Computed values

PBEsol predicts that In2GaAsPSb (Cm) (+3.38% shear strain between [100] and [010]) has a calculated VBM–CBM gap of 0.00 eV.
vdW-DF2 gives TaPd2Ni (P4/mmm, no. 123) (-3.6% equibiaxial strain in (001), other strain components zero) a calculated VBM–CBM gap of 0.00 eV.
HSE06 gives ordered Sn0.125Si0.875 (P-4m2, no. 115) (+2.4% equibiaxial strain in (001), other strain components zero) a calculated VBM–CBM gap of 0.87 eV.
HSE06 predicts that SrIrO6I (P312) has a calculated VBM–CBM gap of 2.73 eV.
r2SCAN+rVV10 predicts that Ge2Si7C (R3m, no. 160) has a calculated VBM–CBM gap of 0.00 eV.
PBEsol predicts that Ba2AuBi (Fm-3m) has a calculated VBM–CBM gap of 0.35 eV.
HSE06 predicts that Ba2La4SO7 (R3m) has a calculated VBM–CBM gap of 4.67 eV.
HISS predicts that Ti2Ru (P4/mmm) has a calculated VBM–CBM gap of 0.00 eV.
HSE06 gives TiW3 (Immm, no. 71) (in the TiCr3 lattice) a calculated VBM–CBM gap of 0.00 eV.
GW (G0W0@r2SCAN) predicts that Ba2PbGeO6 (P2_1, no. 4) has a calculated VBM–CBM gap of 3.48 eV.
LDA predicts that BeHgS2 (Pmc21) has a calculated VBM–CBM gap of 0.98 eV.
LDA gives ordered In1.5Al0.5Se3 (R3, no. 146) (ε_biax = +1.5% in the (0001) plane) a calculated VBM–CBM gap of 0.00 eV.
HSE12s gives ordered Sn0.5Ge1.5C (Cm, no. 8) a calculated VBM–CBM gap of 0.00 eV.
r2SCAN0 gives K2BrClF2 (I4mm, no. 107) a calculated VBM–CBM gap of 4.80 eV.
HSE06 predicts that Ta2WMoN4 (P3m1, no. 156) has a calculated VBM–CBM gap of 0.00 eV.
r2SCAN predicts that MnFe2Co3 (P4/mmm, no. 123) (+2.4% equibiaxial strain in (110), other strain components zero) has a calculated VBM–CBM gap of 0.00 eV.